DFT results

With GGA-PBEsol, we obtain for Na₃V₆N₁₁ [P4bm] ((100) biaxial strain, ε = +3.6%) a calculated energy gap of 0.8 eV. With rSCAN, we obtain for yttrium niobate [P-4m2] (remark: doubtful) a direction-averaged hole mass mh (harmonic mean) of 1.390 m0. Calculations on Al3P2As [P3m1] with LDA yield a B0 of 85 GPa. With r2SCAN+rVV10, we obtain for PbHgI₄ [R-3m] a ΔEf of -0.8 eV/atom.